DFT results

Task: estimate the r2SCAN+rVV10 result for amorphous Si66B34 oxide (remark: a learned potential made the glass).
Answer: harmonic heat capacity (500 K) 1.03 J/(g K) and harmonic heat capacity (600 K) 1.11 J/(g K)

Q: What does r2SCAN+rVV10 give for glassy SiO$_{1.48}$N$_{0.35}$ (remark: a learned potential made the glass)?
A: The harmonic heat capacity (500 K) is 0.967 J/(g K) and the harmonic heat capacity (600 K) is 1.03 J/(g K).

Q: What does r2SCAN+rVV10 give for glassy Ta$_2$O$_5$–Nb$_2$O$_5$–La$_2$O$_3$ (62 mol% Ta$_2$O$_5$, 24 mol% Nb$_2$O$_5$, 14 mol% La$_2$O$_3$) (remark: a learned potential made the glass)?
A: The harmonic heat capacity (100 K) is 0.144 J/(g K), the harmonic heat capacity (150 K) is 0.210 J/(g K), the harmonic heat capacity (200 K) is 0.260 J/(g K), the harmonic heat capacity (250 K) is 0.298 J/(g K), the harmonic heat capacity (300 K) is 0.327 J/(g K) and the harmonic heat capacity (400 K) is 0.364 J/(g K).

Q: What does r2SCAN+rVV10 give for amorphous In66Ga34 oxide (remark: a learned potential made the glass)?
A: The harmonic heat capacity (100 K) is 0.175 J/(g K), the harmonic heat capacity (150 K) is 0.255 J/(g K), the harmonic heat capacity (200 K) is 0.316 J/(g K), the harmonic heat capacity (250 K) is 0.360 J/(g K), the harmonic heat capacity (300 K) is 0.393 J/(g K) and the harmonic heat capacity (400 K) is 0.434 J/(g K).

Q: What does r2SCAN+rVV10 give for glassy Se$_{35}$Si$_{29}$As$_{27}$Ge$_9$ (remark: a learned potential made the glass)?
A: The harmonic heat capacity (500 K) is 0.383 J/(g K) and the harmonic heat capacity (600 K) is 0.388 J/(g K).

Q: What does r²SCAN give for amorphous Ta49Ti34B17 (remark: a learned potential made the glass)?
A: The harmonic heat capacity (100 K) is 0.132 J/(g K), the harmonic heat capacity (150 K) is 0.167 J/(g K), the harmonic heat capacity (200 K) is 0.187 J/(g K), the harmonic heat capacity (250 K) is 0.200 J/(g K), the harmonic heat capacity (300 K) is 0.208 J/(g K) and the harmonic heat capacity (400 K) is 0.218 J/(g K).

Task: estimate the r²SCAN result for melt-quenched amorphous Fe$_{86}$Hf$_8$C$_6$ (remark: a learned potential made the glass).
Answer: harmonic heat capacity (500 K) 0.382 J/(g K) and harmonic heat capacity (600 K) 0.386 J/(g K)

Task: estimate the r2SCAN+rVV10 result for glassy Al$_2$O$_3$–SnO$_2$–In$_2$O$_3$–Ga$_2$O$_3$ (26.7 mol% Al$_2$O$_3$, 47.3 mol% SnO$_2$, 15.3 mol% In$_2$O$_3$, 10.7 mol% Ga$_2$O$_3$) (remark: a learned potential made the glass).
Answer: harmonic heat capacity (100 K) 0.172 J/(g K), harmonic heat capacity (150 K) 0.267 J/(g K), harmonic heat capacity (200 K) 0.346 J/(g K), harmonic heat capacity (250 K) 0.407 J/(g K), harmonic heat capacity (300 K) 0.453 J/(g K) and harmonic heat capacity (400 K) 0.514 J/(g K)